First-principles data

CuNiAl3 (Cmcm) was studied in rev-vdW-DF2 (remark: doubtful: it includes the strain energy of another functional's geometry), where its Ni₂Al₃–Cu₂Al₃ mixing energy (I4/mmm endmembers as reference) equals 26.60 meV/atom.
Within rev-vdW-DF2, Al₆CuNi₃ (Amm2) (remark: doubtful: it includes the strain energy of another functional's geometry) is found to have a Ni₂Al₃–Cu₂Al₃ mixing energy (I4/mmm endmembers as reference) of 10.64 meV/atom.